When Li on Zn's site next to N on O's site in InGaZnO4 [P2/m] (an ordered alloy) is calculated with HSE06 hybrid DFT, the magnetic moment (q = +3) is 1 μB, the magnetic moment (q = -1) is 1 μB and the magnetic moment (q = -2) is 0 μB. When the (0001) surface of YIn(BO3)2 [R-3] (ending in half a plane of In over BO3) is calculated with r2SCAN meta-GGA, the surface energy σ is 1.40 J/m2. When interstitial O in Ag2W2O7 [P-1] is calculated with HSE06 hybrid DFT, the E(2+/+) - E_VBM is 0.05 eV, the E_CBM - E(2+/+) is 2.80 eV, the E(+/0) - E_VBM is 0.33 eV, the E_CBM - E(+/0) is 2.52 eV, the E(0/-) - E_VBM is 0.99 eV and the E_CBM - E(0/-) is 1.86 eV. We ran r²SCAN+rVV10 with HSE06 band edges on magnesium-site aluminum (AlMg) in tetragonal Cu2MgGeTe4 [I-42m] (growth conditions most conducive to defect formation) and found that its formation energy (E_F = E_g/2) is 0.33 eV.